Computed values

When PdPtS2 (No. 47) is calculated with PBEsol, the atomic volume is 18.3 A^3/atom.